First-principles data

| Compound | Case | Functional | Remark | H − H(separated reactants) at 298 K [kJ mol⁻¹] |
|---|---|---|---|---|
| entrance-channel complex for gas-phase formation of Ir(SiHCl2)(CO)4 from IrH(CO)4 and SiCl2 by insertion | spin singlet | r2SCAN-D4//ωB97X-D3(BJ) | not checked against measurements | -15.6 |
| exit-channel complex of the gas-phase NbF5 + GeH4 → NbHF4 + GeH3F ligand exchange | spin singlet | r2SCAN-D4//ωB97X-D3(BJ) | not checked against measurements | 74.8 |
| an intermediate of the gas-phase silylation Pt(acac)2 + SiHCl3 → Pt(SiCl3)(acac) + Hacac | singlet, whose only reacting bonds are the old Pt-O and the new Pt-Si; Hacac: acetylacetone (enol), acac: acetylacetonate | PBE0-D3(BJ)//ωB97X-D3(BJ) | not checked against measurements | -64.1 |
| gas-phase adduct of RuCl4 with H2O2 preceding protonolysis to Ru(OOH)Cl3 and HCl | spin singlet | PBE0-D3(BJ)//ωB97X-D3(BJ) | not checked against measurements; a ground state's spin is unsure | -49.1 |
| reactant complex of the gas-phase protolysis MoHCp2I + HI → MoCp2I2 + H2 | spin singlet | PBE0-D3(BJ)//ωB97X-D3(BJ) | not checked against measurements | -26.3 |
| reactant complex of the gas-phase oxidative addition Ru(PhEt) + PH3 → RuH(PhEt)(PH2) | triplet; PhEt: ethylbenzene | ωB97M-V//ωB97X-D3(BJ) (ωB97X-V for some structures) | not checked against measurements | -139.7 |
| intermediate in the gas-phase formation of WO(CH3)Cl3 and Ga(CH3)2Cl from WOCl4 and Ga(CH3)3 via ligand exchange | singlet state, old and new bonds both present | r2SCAN-D4//ωB97X-D3(BJ) | not checked against measurements | -14.0 |
| reactant complex of the gas-phase ligand exchange Nb(N(CH3)2)5 + AlH(CH3)2 → NbH(N(CH3)2)4 + Al(N(CH3)2)(CH3)2 | spin singlet | PW6B95-D3(BJ)//ωB97X-D3(BJ) | not checked against measurements | -95.6 |
| the product complex of the gas-phase reaction HfCp2Cl2 + Si(OSiH3)3 → HfCp2Cl + SiCl(OSiH3)3 | doublet; second reactant: a molecular model of an E′ centre, which is a threefold Si with an unpaired electron; surface modeled: silica | PW6B95-D3(BJ)//ωB97X-D3(BJ) | not checked against measurements; strong spin-orbit coupling is left out | -83.4 |
| Sn(N(CH3)2)4·HCOOH reactant complex preceding gas-phase protolysis to Sn(N(CH3)2)3(HCOO) + HN(CH3)2 | spin singlet | PW6B95-D3(BJ)//ωB97X-D3(BJ) | not checked against measurements | -48.1 |
| exit-channel complex of the gas-phase HfI4 + Zn(C2H5)2 → Hf(C2H5)I3 + Zn(C2H5)I ligand exchange | spin singlet | PBE0-D3(BJ)//ωB97X-D3(BJ) | not checked against measurements | -66.0 |
| gas-phase Ti(CH3)Cl3 + CH3 abstraction product complex before separation into Ti(CH3)Cl2 and CH3Cl | multiplicity: doublet | ωB97M-V//ωB97X-D3(BJ) | not checked against measurements | -17.9 |
| gas-phase adduct of SiF4 with (CH3)3CNH2 preceding protonolysis to SiF3NHC(CH3)3 and HF | spin singlet | PBE0-D3(BJ)//ωB97X-D3(BJ) | not checked against measurements | -42.8 |
| an intermediate of the gas-phase protolysis SiH2INH2 + NH3 → SiH2(NH2)2 + HI | singlet, whose only reacting bonds are the old H-N and the new Si-N | PW6B95-D3(BJ)//ωB97X-D3(BJ) | not checked against measurements | 2.9 |
| reactant complex of the gas-phase protolysis Cu(hfac)(vtms) + H2O2 → Cu(vtms)(OOH) + Hhfac | singlet; Hhfac: hexafluoroacetylacetone (enol), hfac: hexafluoroacetylacetonate, vtms: vinyltrimethylsilane, SiC5H12 | PW6B95-D3(BJ)//ωB97X-D3(BJ) | not checked against measurements | -31.0 |
| intermediate of the gas-phase ligand exchange Sc(acac)3 + BH3 → ScH(acac)2 + BH2OC(CH3)(CHC(CH3)(O)) | singlet, with both the old and the new bonds; acac: acetylacetonate | PW6B95-D3(BJ)//ωB97X-D3(BJ) | not checked against measurements | -97.3 |
| reactant-side complex (gas-phase ligand exchange, ZrH2F2 + AlH3 → ZrH3F + AlH2F) | spin singlet | ωB97M-V//ωB97X-D3(BJ) | not checked against measurements | -156.3 |
| the reactant complex of the gas-phase abstraction Rh(Me-amd)(CO)2 + Br → Rh(CH3NC(CH2)NCH3)(CO)2 + HBr | doublet; Me-amd: N,N'-dimethylacetamidinate | ωB97M-V//ωB97X-D3(BJ) | not checked against measurements | -140.9 |
| intermediate in the gas-phase formation of IrH4F2 and SiH3F from IrH3F3 and SiH4 via ligand exchange | quartet, reactive bonds: old Ir-F and new Si-F only | r2SCAN-D4//ωB97X-D3(BJ) | not checked against measurements; a species has a lower, rearranged form; strong spin-orbit coupling is left out; a species is a high-lying quartet, not what would really form | -32.7 |
| an intermediate of the gas-phase ligand exchange WH3Cl2 + AlH3 → WH4Cl + AlH2Cl | doublet, with both the old and the new bonds | ωB97M-V//ωB97X-D3(BJ) | not checked against measurements; strong spin-orbit coupling is left out | -145.8 |
| exit-channel complex of the gas-phase WBr5 + Al(CH3)2Cl → WBr4Cl + Al(CH3)2Br ligand exchange | multiplicity: doublet | r2SCAN-D4//ωB97X-D3(BJ) | not checked against measurements; strong spin-orbit coupling is left out | -88.9 |
| gas-phase adduct of In(CH3O)2(CH3) with CH3OH preceding protonolysis to In(CH3O)3 and CH4 | spin singlet | PBE0-D3(BJ)//ωB97X-D3(BJ) | not checked against measurements | -68.8 |
| the reactant complex of the gas-phase abstraction Ru(C2H5)Cp(CO)2 + O → Ru(CH3CH)Cp(CO)2 + OH | triplet | PW6B95-D3(BJ)//ωB97X-D3(BJ) | not checked against measurements | -40.7 |
| the product complex of the gas-phase ligand exchange Mo(CH2CHCH2)Cp(CO)2 + SiH2I2 → MoCpI(CO)2 + SiH2ICH2CHCH2 | singlet | ωB97M-V//ωB97X-D3(BJ) | not checked against measurements | -26.4 |